## substitutional Au on the Ni site in amorphous Ni55W45, average over sites
PBEsol on r2SCAN geometries results
remark: not checked against measurements; a learned potential made the glass; some hops end in hardly any well; only 1 site gave a value; sites were chosen for an easy hop of the host's atom
migration energy for exchange with a neighbouring Ni vacancy: 1.88 eV